Computed values

formula, space group, system, functional, remark, result
TiZnAl, No. 194, -, PET-OMat-S (machine-learned potential), -, average volume per atom 15.6 Å³/atom
Mg4ZnS5, R3m, "+1.5% uniaxial strain along [11-20], other dimensions held", HSE, -, calculated band-gap energy 3.80 eV
Mg3In2Ga3, Immm, -, SG4, -, N(E) within ~0.2 eV of EF 0.388 states/eV per atom
CsV2S2O, P4/mmm, -, r2SCAN+SOC, -, net spin moment 0.00 μ_B/atom
Mg2PbCl6, P-31m, +3% biaxial strain in the (0001) plane, DFT-LDA, doubtful, electron effective mass m* 0.75 m_0
AuAg4CuSn4, No. 6, (001) plane strained biaxially by -2%, GGA-PBEsol, -, average volume per atom 20.5 Å³/atom
CeMgPO, No. 166, -, GGA-PBEsol, -, E_form -1.95 eV atom⁻¹
C14H9I, No. 62, under an applied pressure of 6 GPa, r2SCAN+D3(BJ), -, calculated min. direct gap 2.426 eV